AgCu₅Sn₂ [Pmm2, no. 25] | hybrid DFT (HSE06) | calculated band gap 0.0 eV
Pt₅Al₇ [Amm2, no. 38], constrained to the Ag₅Al₇ lattice | DFT (PBEsol) | ⟨dNN⟩ 2.550 Å | mean Pt-site bond distance (CN = 12) 2.865 Å
C₄H₂₄Cl₂N₈NiO₈S₄ [P1̄, no. 2] | DFT (LDA) | highest spin moment of any atom 1.464 Bohr magnetons
YNi₃Si₂ [P6/mmm, no. 191] | PET-OMat-S (machine-learned potential) | bulk modulus B 151 GPa